DFT results

amorphous InGaZnO4, In atom (bonded to 5 O; 2.87 Å from the defect) at interstitial H (charge +1; as a hydroxyl; nearest metals Ga at 2.5 Å, In at 2.6 Å, In at 2.7 Å, In at 2.9 Å and Ga at 2.9 Å) by DFT (r2SCAN) (remark: not checked against measurements; a learned potential made the glass; includes a lasting rearrangement of the glass; without the cell's charged background, about 0.2 eV higher per unit of positive charge; with the core hole its sign may differ) => initial-state In 1s core-level shift (CLS) from the mean In binding energy in the defect-free film -0.14 eV, In 1s BE shift (initial state only, same atom, defective minus pristine) -0.01 eV